Simulation summary

With RPBE on rescaled r²SCAN geometries, we obtain for a free-standing (111) slab, 3.1 nm thick, of TiSi2 (titanium disilicide) (No. 70) (with a the shortest axis and c the longest, 50 atomic layers, both faces Si-terminated and cut 0.28 Å above the next Si layer, 300 K, current along [10-1]) (remark: not checked against measurements; partly reconstructed from the ideal cut) a conductance per unit width in the ballistic limit (Fermi energy shifted by -0.2 eV) of 19.6 G₀/nm, a conductance per unit width in the ballistic limit (Fermi energy shifted by -0.1 eV) of 19.0 G₀/nm, a conductance per unit width in the ballistic limit (Fermi energy shifted by +0.1 eV) of 15.4 G₀/nm and a conductance per unit width in the ballistic limit (Fermi energy shifted by +0.2 eV) of 14.0 G₀/nm.

Calculations on the F_O–Nb_Hf pair in monoclinic hafnium oxide (No. 14) (charge 0, spin 1, on the O site with 3 Hf at a mean 2.08 Å, about C1 symmetry, nucleus: Hf with 7 O at 2.05 to 2.26 Å, 3.35 Å from the atom with the most spin) with HSE06 (remark: hardly checked against measurements for such a metal; the isotropic part lacks core polarization) yield a ¹⁷⁷Hf A-tensor eigenvalue of smallest magnitude of 6.85 MHz, an intermediate-magnitude principal value of the ¹⁷⁷Hf hyperfine tensor of 7.36 MHz and a largest-magnitude principal value of the ¹⁷⁷Hf hyperfine tensor of 7.50 MHz.

With LAK on r²SCAN geometries, we obtain for an In atom (bonded to 5 O; 2.96 Å from the defect) at interstitial H (charge +1; as a hydroxyl; nearest metals Zn at 2.3 Å, Zn at 2.4 Å, Zn at 2.8 Å, Zn at 2.9 Å and In at 2.9 Å) in amorphous In-Ga-Zn oxide (In:Ga:Zn = 1:3:6) (remark: such values missed their lab check, which had only other elements; a learned potential made the glass) a ¹¹⁵In nuclear quadrupole coupling constant (C_Q) of 83 MHz.

With transition-state theory on rev-vdW-DF2//r²SCAN+rVV10, we obtain for the etch step (*O)3SiF + HF(g) + NH3(g) → (*O)2SiF2 + *OH + NH3(g) (HF breaking the Si-O back bond, with NH3 as the proton's relay; once the site has reacted with 1 HF) on bare α-quartz SiO2(0001), closed by siloxane bridges (1.44 nm² cell) (remark: r2SCAN+rVV10 missed its lab check on barriers; the products lie above the transition state) a log10 of the forward rate constant (s⁻¹) at 25 °C, starting from the adsorbed reactant of 8.2, a log10 of the forward rate constant (s⁻¹) at 250 °C, starting from the adsorbed reactant of 9.4 and a log10 of the forward rate constant (s⁻¹) at 600 °C, starting from the adsorbed reactant of 10.0.

With HSE06 on r²SCAN geometries, we obtain for an O atom (bonded to 1 In and 2 Ga; 3.12 Å from the defect) at an O vacancy (charge 0; the missing O was bonded to 2 Ga; nearest metals Ga at 1.7 Å, Ga at 1.7 Å, Zn at 2.7 Å, Ga at 2.9 Å and Zn at 3.1 Å) in amorphous In-Ga-Zn oxide (In:Ga:Zn = 1:4:1) (remark: such values missed their lab check; a learned potential made the glass) a ¹⁷O NMR quadrupolar coupling parameter C_Q of 5.66 MHz.

With RPBE on r²SCAN geometries, we obtain for interstitial iron diffusion in MoSi2 (molybdenum disilicide) (No. 139) (remark: not checked against measurements; may not be converged with the cell's size) a solution energy at the highest saddle point, relative to bulk Fe of 5.79 eV.

With RPBE at r²SCAN's lattice, we obtain for the Ag_Zn–Si_Zn pair in wurtzite zinc oxide (charge +2, C1 symmetry, local vibrational mode: the 2nd highest of 4) (remark: its lab check passed, but had no case like this) a mode frequency (harmonic) of 816 cm^-1.

With TASK, we obtain for interstitial O near the interface of amorphous ZrO2 on amorphous Al2O3 (0.9 Å into the amorphous Al2O3 from interface 1, bonded to 2 Al + 1 Zr at charge +2, bonded to 3 Al at charge -2) (remark: one site in one model; shallow levels aren't counted; the defect moves or rebonds away from this site; its depth differs with its charge) a stable defect charge at EF − EV = 0, with EV that of a-ZrO2 of 2 e and a q at EF = E_CBM of amorphous ZrO2 of -2 e.

Calculations on the dissociation of adsorbed SiH3Cl into adsorbed SiH3 and adsorbed Cl on the Si-terminated (111) surface of CoSi2 precovered with 9.9 Cl per nm² (1.12 nm² cell) with harmonic transition-state theory on RPBE//rev-vdW-DF2 (remark: the surface itself rearranges; the layer has a lower arrangement that the search missed; the saddle has no imaginary mode on a rigid slab; the layer rearranges into a higher form than its reference, and a lower one may exist; may include a further rebuilding of the surface; DFT didn't follow the whole path; the reactant is unbound in this method, so this means little) yield a log10 of the rate constant of the forward reaction in s⁻¹ at 200 °C of -45.7, a log10 of the rate constant of the forward reaction in s⁻¹ at 300 °C of -36.0 and a log10 of the rate constant of the forward reaction in s⁻¹ at 400 °C of -29.2.

Calculations on a Ga atom (neighbours O at 1.86, 1.93, 2.05 and 2.11 Å; H at 1.56 Å; nearest metal Ga at 3.02 Å; 1.56 Å from the defect) at an O vacancy holding one H (charge -1; as H on metal; the missing O was bonded to 1 In and 2 Ga; nearest metals Ga at 1.6 Å, In at 1.7 Å, Ga at 2.1 Å, Ga at 3.2 Å and Ga at 3.8 Å) in amorphous oxide of In and Ga in the atomic ratio 1:2 with LAK on r²SCAN geometries (remark: such values missed their lab check; a learned potential made the glass; metals trap two of the electrons, and in HSE06 such forms are almost never as stable as charge +1) yield a NQCC C_Q for Ga-71 of -33.3 MHz and a quadrupolar asymmetry parameter ηQ of 0.14.

With harmonic transition-state theory on rev-vdW-DF2, we obtain for the reaction Hf(NH3)CpCl* → HfCpCl* + NH3* on Hf/N-terminated HfN(100) (remark: this method missed its lab check on barriers) a log10 of the rate constant of the forward reaction in s⁻¹ at 200 °C of 11.3, a log10 of the rate constant of the forward reaction in s⁻¹ at 300 °C of 11.5, a log10 of the rate constant of the forward reaction in s⁻¹ at 400 °C of 11.7 and a log10 of the reverse rate coefficient in s⁻¹ per surface site at 300 °C, for unit coverages of the reacting species of 5.1.

Calculations on the reaction Si-N + CH3OH → Si-OCH3 + H-N of one molecule with one Si-N bond in amorphous Si28B24N54C8H10 cell representing SiBCN with 8 at.% H (at one 1.79 Å bond picked as typical, with the attacked Si bonded to 4 N, and the leaving N to 3 Si at angles of 114° and 132° to the bond) with r²SCAN on r²SCAN+rVV10 geometries (remark: the same calculation in r2SCAN+rVV10 missed its lab check on reaction energies; the glass is a bond-switching model; other bonds change too; this glass's gap and easiest reactions may be those of defects; the attacked bond doesn't fully break) yield a reaction energy relative to the gas-phase molecule and the pristine glass (negative = exothermic) of 2.16 eV.